First-principles data

Task: estimate the HSE06-D3(BJ)//r2SCAN+rVV10 result for gaseous Al(OCH3)3 (remark: only r2SCAN+rVV10 has a lab check's verdict).
Answer: ΔE_dim per dimer, negative when the dimer is bound -2.78 eV